Q: What does r²SCAN give for Ti$_{3}$Nb$_{3}$GeSi$_{2}$ (space group P$\bar{6}$2m, #189)?
A: The first-neighbor distance r(Ti–Ge) is 2.51 angstrom, the first-neighbor distance r(Ti–Si) is 2.58 angstrom and the first-neighbor distance r(Nb–Si) is 2.72 angstrom.

Task: estimate the r²SCAN result for TaIr$_{2}$Zn (space group Pmmm, #47).
Answer: Bader partial charge averaged over Ta sites 1.61 e, Bader partial charge averaged over Ir sites -1.04 e and Bader partial charge averaged over Zn sites 0.48 e

Task: estimate the r2SCAN+rVV10 result for Cs5AuBi2 (space group R-3m).
Answer: m$_{e}$* in the ab plane 0.22 mₑ and m$_{e}$*[001] 0.20 mₑ

Q: What does r²SCAN give for Y2Cu4Ga3Ge (space group P-4m2)?
A: The ratio of absorption cross-section to particle volume for a small sphere suspended in water at wavelengths of 400 to 700 nm is 22 μm²/μm³ and the ratio of absorption cross-section to particle volume for a small sphere suspended in water at wavelengths of 700 to 1350 nm is 5.4 μm²/μm³.

Q: What does r2SCAN+rVV10 give for ordered Sr$_{0.75}$Ca$_{0.25}$Se (space group P4/mmm, #123)?
A: The effective mass of electrons is 0.40 mₑ.

Task: estimate the r²SCAN result for SrAgAl$_{2}$ (space group R3m, #160).
Answer: volume per atom 24.9 Å³ per atom

Q: What does r²SCAN give for Ti$_{5}$Co$_{4}$Al (space group P4/mmm, #123)?
A: The volume per atom is 13.9 Å³ per atom.

Q: What does r²SCAN give for AuCu3-type ThIn$_{3}$?
A: The reflectivity at 450 nm is 67 %, the reflectivity at 550 nm is 69 %, the reflectivity at 633 nm is 66 % and the reflectivity at 650 nm is 66 %.

Q: What does r²SCAN give for Sc2WC2 (space group C2/c)?
A: The elastic tensor component C$_{46}$ is 16.1 GPa.

Q: What does r²SCAN give for TiNb$_{2}$Zn (space group P4/mmm, #123)?
A: The Ti-site V$_{zz}$ is -3.16 ×10²¹ V/m², the EFG asymmetry parameter η at the Ti site is 0.00, the magnitude of the Ti quadrupole coupling constant is 18.9 MHz, the Ti NQR frequency ν$_{NQR}$ (highest line) is 4.04 MHz, the Nb-site V$_{zz}$ is 2.53 ×10²¹ V/m² and the EFG asymmetry parameter η at the Nb site is 0.88.

Q: What does r²SCAN give for the 99Ru Mössbauer resonance in Er$_{5}$Ru$_{19}$P$_{12}$ (space group P$\bar{6}$2m, #189)?
A: The mean isomer shift δ with respect to metallic ruthenium is -0.38 mm/s.

Task: estimate the r²SCAN result for MgTiRh$_{2}$ (space group P4/mmm, #123).
Answer: heat of formation -0.84 eV/atom